Simulation summary

Task: estimate the r²SCAN ΔSCF on r²SCAN+rVV10 geometries result for an I atom (bonded to Ti; accepting an H bond from O; one of 3 alike) of intact adsorbed TiI4 on Al₂O₃ (amorphous, 7.2 surface OH per nm²) (coverage = 0.90/nm2) (remark: its lab check passed, but had no case like this; one small patch, and a learned potential made the glass; the surface is metastable, as it has a lower form; partly dissociated, with a bond stretched by over 18%; a bond of the surface opens).
Answer: binding energy Eb of the iodine 3d5/2 level with respect to the vacuum level of the surface without adsorbates (calibrated to one measured line) 623.88 eV